At the HISS level, a neutral interstitial H atom in La$_{2}$Au$_{3}$ZnGa$_{4}$ (P$\bar{4}$m2, No. 115) (supercell of 30 atoms) shows a DOS near E$_{F}$ (about ±0.4 eV) of 0.330 states/eV per atom.
At the BLYP level, HfIrNi2Ge2 (P4mm) shows a DOS near E$_{F}$ (about ±0.4 eV) of 0.740 states/eV per atom.
At the r2SCAN+D3(BJ) level, WMoSe2Te2 (P3m1) shows a theoretical highest occupied to lowest unoccupied eigenvalue gap of 0.164 eV.
At the r2SCAN+D3(BJ)-ATM level, the (001) face of Lu$_{2}$ZrO$_{5}$ (Cmcm, No. 63) (10.7 Å thick film) shows an E$_{vac}$ − E$_{VBM}$ of 4.75 eV.
At the r2SCAN+D3(BJ)-ATM level, the (010) face of MgZn$_{2}$SSe$_{2}$ (Imm2, No. 44) (10.0 Å thick film) shows an E$_{vac}$ − E$_{VBM}$ of 6.09 eV.
At the HSE06 level, a neutral Sc-on-Pd antisite in Sc$_{4}$RhPt$_{2}$Pd (R$\bar{3}$m, No. 166) (supercell of 32 atoms) shows a DOS near E$_{F}$ (about ±0.4 eV) of 0.547 states/eV per atom.
At the PBEsol level, Nb$_{2}$FePtSn$_{2}$ (I$\bar{4}$2d, No. 122) shows a V/N of 18.6 Å³/atom.
At the PET-MAD-S 1.6 (machine-learned potential) level, Ba$_{5}$Sr$_{4}$ (I4/mmm, No. 139) shows an elastic modulus C$_{44}$ of 10.69 GPa and an isotropic Poisson ratio (VRH) of 0.264.
According to SOGGA, the (010) face of PtNiCu$_{6}$ (C2/m, No. 12) (3.6 Å thick film) has a vacuum work function of 4.88 eV.
According to PBEsol, an Al-on-Si substitution (site 3 of 3) in Ca$_{2}$PtPd$_{3}$Si$_{4}$ (C222, No. 21) (substituted fraction x = 1/12) has a DOS near E$_{F}$ (about ±0.4 eV) of 0.440 states/eV per atom.
At the PBEsol level, a Sn-on-Sb substitution (site 1 of 4) in ordered Ga$_{0.625}$Al$_{0.375}$As$_{0.5}$Sb$_{0.5}$ (Cm, No. 8) (substituted fraction x = 1/8) shows a theoretical highest occupied to lowest unoccupied eigenvalue gap of 0.000 eV.
According to r2SCAN, the (10$\bar{1}$1) face of Mg$_{3}$Au$_{2}$Ag$_{2}$ (R$\bar{3}$m, No. 166) (11.7 Å thick film) has an E$_{surf}$ of 1.12 J/m².
At the rVV10 level, Ta$_{2}$Cr$_{2}$O$_{11}$ (R$\bar{3}$m, No. 166) shows a ΔE$_{f}$ of -2.40 eV atom⁻¹.
According to rVV10, a 2D slab of Hf$_{3}$VS$_{4}$Se$_{4}$ (Pm, No. 6) (2L) has a DOS near E$_{F}$ (about ±0.2 eV) of 0.376 states/eV per atom, a near-E$_{F}$ spin polarization of 87.06 % and a maximum local spin moment of 1.161 μ_B.
At the PBEsol level, ordered Sn$_{2.5}$Si$_{0.5}$N$_{4}$ (R$\bar{3}$m, No. 166) shows a harmonic mean of the directional hole effective masses of 0.782 m0, an isotropic shear modulus μ (Hill approximation) of 107.7 GPa, a Hill-averaged Young's modulus of 271.6 GPa, a highest phonon frequency at q = 0 for the cell used in the calculation of 761.7 cm^-1, an energy relative to the composition-weighted average of Si$_{3}$N$_{4}$ and Sn$_{3}$N$_{4}$ in their Fd$\bar{3}$m forms of 81.59 meV atom⁻¹ and an isotropic Poisson ratio (VRH) of 0.261.
At the BLYP+SOC level, the (11$\bar{2}$0) face of CeGa$_{2}$ (P6/mmm, No. 191) (4.2 Å thick film) shows a DOS near E$_{F}$ (about ±0.2 eV) of 2.588 states/eV per atom, a maximum local spin moment of 1.007 μ_B and a maximum absolute m$_{orb}$ over all atomic sites of 0.498 μ_B.